Simulation summary

r²SCAN+U gives monoclinic ZnCoTe3O8 (C2) an enthalpy of formation of -1.3 eV atom⁻¹. r2SCAN meta-GGA gives Ca6Sb2ON (Fm-3m) (remark: metallic, and in good metals electrons carry most of the heat) a ratio of bulk to shear moduli (K/G) of 1.33, a v_l of 5.72 km/s, a transverse wave speed c_T of 3.50 km/s, a mean acoustic wave velocity of 3.87 km/s, a Debye temp. of 409 K and a minimum lattice thermal conductivity of 0.89 W m-1 K-1.